Within r2SCAN+U, O4 Ti1 V1 (I-4, tetragonal) (remark: the magnetic order is undecided) is found to have a magnetic moment of 0.2 μB per atom. In4 Lu1 O4 Sc1 (R-3m, rhombohedral) was studied in r2SCAN meta-GGA, where its formation energy equals -2.2 eV per atom. Within r2SCAN meta-GGA, Co1 Ga5 Hf1 (112) (P4/mmm, tetragonal) (no spin) is found to have a work function of 4.6 eV. Within r2SCAN meta-GGA, Ga3 N4 Nb8 (P-6m2, hexagonal) is found to have a density of 7.84 g/cm³, an energy above competing phases of 133 meV/atom, a cohesive energy of 6.07 eV/atom and a states at Fermi level of 0.30 per eV per atom. Al6 C9 Mg1 Si4 (C2/c, monoclinic) was studied in HSEsol, where its calculated least direct gap equals 2.07 eV, its density equals 3.13 g/cm³ and its energy above competing phases equals 29 meV/atom. Ag3 Ga2 Te5 (Imm2, orthorhombic) was studied in r2SCAN meta-GGA, where its volume equals 31 Å³ per atom. Hf2 N5 Sc2 Zr1 (I4/mmm, tetragonal) was studied in r2SCAN meta-GGA, where its shear modulus equals 180 GPa and its Young's modulus equals 436 GPa. Ge4 Hf1 Sb4 Ti3 (Pmma, orthorhombic) was studied in r2SCAN meta-GGA, where its volume equals 19 Å³ per atom.